| Crystal | Symmetry | Theory | Result |
|---|---|---|---|
| Mg2Au6Zn | P42/mnm | HSE06 | computed E_g 0.00 eV |
| KPbAs | P63mc | HSE06 | computed lowest direct bandgap 0.86 eV; computed electronic band gap E_g with SOC included 0.42 eV; computed E_g^dir (with SOC) 0.49 eV |
| Zr3Co2Zn3 | P-62m | r2SCAN | free-carrier plasma energy without interband screening 3.10 eV; smallest principal Drude plasma energy ħω_p 2.84 eV; position of the lowest plasmon resonance 15.25 eV; solar energy absorption of an opaque layer 40 %; visible light transmittance of a 10 nm film 19 %; hyperbolic window width 0.00 eV |
| CaCu3Ga2Ru2O12 | Pn-3 | r2SCAN+U | average Ca Bader charge 1.62 e; average Cu Bader charge 1.22 e; average Ga Bader charge 2.04 e; average Ru Bader charge 2.12 e; average O Bader charge -1.13 e |
| C3H3KN10O2 | P-1 | r2SCAN+rVV10 | valence-band separation E_v1 − E_v2 0.09 eV |
| Na3LiPt2O6 | C2/m | r2SCAN | E_above_hull 0.0 meV per atom; atomization energy per atom 4.17 eV atom⁻¹; density 7.28 g/cm³; DFT+SOC formation energy -1.413 eV atom⁻¹ |
| spinel Yb2MgSe4 | - | r2SCAN+rVV10 | volume 27.0 Å^3/atom |
| Rb2SrI2Cl2 | I4/mmm | r2SCAN shifted to the HSE06 gap+SOC | refractive index extrapolated to infinite wavelength 1.70; clamped-ion dielectric permittivity ε(∞) 2.88; index of refraction at 589 nm 1.73; long-wavelength birefringence 0.032; Δn(589 nm) 0.037; Abbe number 29 |
| KPuI6 | R-3 | r2SCAN+rVV10 | Pu-site μ_spin magnitude (incl. SOC) 3.84 Bohr magnetons |
| SrAgAl3 | I4mm | r2SCAN | principal component of the electric field gradient at the strontium site 3.12 ×10²¹ V/m²; η_Q(Sr) 0.00; abs(C_Q) for Sr 23.0 MHz; max. NQR freq. (Sr) 3.84 MHz; principal component of the electric field gradient at the silver site -4.20 ×10²¹ V/m²; η_Q(Ag) 0.00 |
| Ta4Nb2C5 | C2/m | r2SCAN | real part of the dielectric function at 633 nm -3.3; optical dielectric constant (imaginary part, 633 nm) 27 |
| Bi4O4ICl3 | P4mm | r2SCAN+rVV10 | Bi 6s electron count per atom (filled states) 1.8; occupied Bi 6s band center relative to the valence band maximum -9.16 eV; Bi 6p electron count per atom (filled states) 1.4; occupied Bi 6p band center relative to the valence band maximum -4.22 eV; O 2p electron count per atom (filled states) 5.0; occupied O 2p band center relative to the valence band maximum -3.51 eV |